{"formula": "Co", "sg": "#225", "case": "P_i migration, ferromagnetic, transition state governing 3D diffusion (highest saddle), P bonded to 6 Co, relaxed Co host", "xc": "RPBE", "partial charge on phosphorus from Bader analysis [e]": -0.22, "phosphorus atomic volume V from Bader partitioning [Å3]": 11.8, "local magnetic moment on P [μB]": 0.03, "total magnetic moment difference M_defect − M_perfect [μB]": -4.1}